First-principles data

TiPt2S2Se4 in P-3m1, trigonal, phosphorus dopant on a selenium site (P_Se) (site 1 of 2), substitution level 1/16; HSE06+D3(BJ) (remark: doubtful: it includes the strain energy of another functional's geometry); substitution energy E_sub: 0.88 eV
K2LiInAs2 (010) in Cmce, orthorhombic, slab thickness = 7.8 Å; TM (remark: doubtful: it includes the strain energy of another functional's geometry); γ_surf: 0.19 J/m^2
NbTe4 (niobium tetratelluride) in C2/c, monoclinic, iron dopant on a niobium site (Fe_Nb), substitution level 1/6; HSE06 (remark: doubtful: the moment doesn't fit the electron count, so bands are partly filled on this k-mesh); theoretical energy gap between occupied and unoccupied states: 0.000 eV; total magnetic moment per cell: 4.5 μB; maximum site-projected spin moment: 3.428 μB
SrCrF4 in I4/mcm, tetragonal; revTPSS; maximum site-projected spin moment: 3.677 μB
Ca3N2 (calcium nitride) in P-3m1, trigonal, (10-11) slab, slab thickness = 8.9 Å; HSE06; theoretical band gap: 1.51 eV; vs measured: bulk Ca3N2 (α, anti-bixbyite, Ia-3): band gap 1.55 eV
wurtz-kesterite Li2CoSnS4, antimony dopant on a cobalt site (Sb_Co), substitution level 1/4; PBEsol; substitution energy E_sub: 0.74 eV
Hg4S2SeTe in I-42m, tetragonal, neutral sulfur monovacancy (V_S), 32-atom cell, chemical potentials of the pure elements; PET-MAD-S 1.6 (machine-learned potential); defect formation enthalpy ΔH_f: 1.13 eV
MnSnSb2O8 in Cmmm, orthorhombic; PBEsol+DMFT (remark: not the ground state); maximum long-time d-shell magnetic moment in the paramagnetic phase: 4.805 μB; max. d-shell μ_inst: 4.825 μB
InGaS2Se in Cmc2_1, orthorhombic; HSEsol; theoretical band gap: 2.37 eV
Ca2CoPt3Si4 in P-4m2, neutral Si vacancy (site 2 of 3), 30-atom cell, from the pure elements; BEEF-vdW (remark: doubtful: it includes the strain energy of another functional's geometry); defect formation enthalpy ΔH_f: 0.79 eV
Pb2AsI in R3m, rhombohedral, phosphorus dopant on an arsenic site (P_As), substitution level 1/7; PET-OMat-S (machine-learned potential); substitution energy E_sub: 0.15 eV
MgRh2NiN in P4/mmm, neutral N vacancy, 30-atom cell; HSE06; density of states within about 0.4 eV of the Fermi energy: 0.392 states/eV per atom